DFT results

Q: What does HSE06 on r2SCAN geometries give for an O atom (neighbours Ga at 1.79 Å (which has 4 O), Ga at 1.92 Å (5 O), In at 2.23 Å (4 O); 3.41 Å from the defect) at an O vacancy with one H 3.9 Å away (charge 0; as H on metal; the missing O was bonded to 1 In, 2 Ga and 1 Zn; the metals nearest to the vacant site are In at 2.0 Å, Zn at 2.3 Å, Zn at 2.4 Å, In at 2.6 Å and Zn at 3.5 Å) in low-density amorphous InGaZnO4 (5.24 g/cm³) (remark: not checked against measurements; a learned potential made the glass; it may ionize in a larger cell; this form is never the stable one in HSE06)?
A: The isotropic ¹⁷O hyperfine coupling is -45.5 MHz, the principal ¹⁷O hyperfine value (smallest in size) is -38.2 MHz, the principal ¹⁷O hyperfine value (middle in size) is -38.5 MHz and the principal ¹⁷O hyperfine value (largest in size) is -59.9 MHz.

Q: What does HSE06 on r2SCAN geometries give for an O atom (neighbours Ga at 1.86 Å (which has 4 O), Ga at 1.87 Å (3 O), In at 2.35 Å (5 O); 3.45 Å from the defect) at an O vacancy holding one H (charge 0; as H on metal; the missing O was bonded to 3 In; nearest metals In at 2.0 Å, In at 2.1 Å, Ga at 2.4 Å, In at 2.6 Å and Ga at 3.1 Å) in amorphous In-Ga-Zn oxide (In:Ga:Zn = 2:3:1) (remark: not checked against measurements; a learned potential made the glass; it may ionize in a larger cell; this form is never the stable one in HSE06)?
A: The isotropic ¹⁷O hyperfine coupling is -49.3 MHz, the principal ¹⁷O hyperfine value (smallest in size) is -30.2 MHz, the principal ¹⁷O hyperfine value (middle in size) is -30.9 MHz and the principal ¹⁷O hyperfine value (largest in size) is -86.7 MHz.

Task: estimate the HSE06 on r2SCAN geometries result for an O atom (neighbours Ga at 1.85 Å (which has 4 O), Zn at 1.91 Å (3 O), Zn at 1.99 Å (4 O); 3.46 Å from the defect) at an O vacancy holding one H (charge 0; as H on metal; the missing O was bonded to 4 Zn; nearest metals Zn at 1.9 Å, Zn at 1.9 Å, Zn at 2.2 Å, Zn at 2.7 Å and Zn at 2.9 Å) in amorphous gallium-zinc oxide (1:5 Ga:Zn) (remark: not checked against measurements; a learned potential made the glass; it may ionize in a larger cell; this form is never the stable one in HSE06).
Answer: isotropic ¹⁷O hyperfine coupling -85.0 MHz, principal ¹⁷O hyperfine value (smallest in size) -70.0 MHz, principal ¹⁷O hyperfine value (middle in size) -70.0 MHz and principal ¹⁷O hyperfine value (largest in size) -115 MHz

Task: estimate the LAK on r2SCAN geometries result for an O atom (neighbours Ga at 1.91 Å (which has 4 O), In at 2.21 Å (5 O), In at 2.22 Å (6 O), In at 2.29 Å (6 O); 3.23 Å from the defect) at an O vacancy holding one H (charge 0; as H on metal; the missing O was bonded to 2 In and 1 Ga; nearest metals In at 1.7 Å, Ga at 2.0 Å, In at 2.2 Å, Zn at 3.8 Å and In at 3.9 Å) in a-In–Ga–Zn–O with cation ratio In:Ga:Zn = 2:1:1 (remark: not checked against measurements; a learned potential made the glass; it may ionize in a larger cell; this form is never the stable one in HSE06).
Answer: isotropic ¹⁷O hyperfine coupling -75.0 MHz, principal ¹⁷O hyperfine value (smallest in size) -62.0 MHz, principal ¹⁷O hyperfine value (middle in size) -62.0 MHz and principal ¹⁷O hyperfine value (largest in size) -101 MHz